DFT results

| compound | space group | method | remark | ΔE_mix vs. R-3c LaAlO3 and R-3c YAlO3 [meV atom⁻¹] |
|---|---|---|---|---|
| lanthanum yttrium aluminum oxide LaYAl2O6 | R32, No. 155 | DFT-LDA | doubtful: the cell and its end members may not have kept one structure | 20.53 |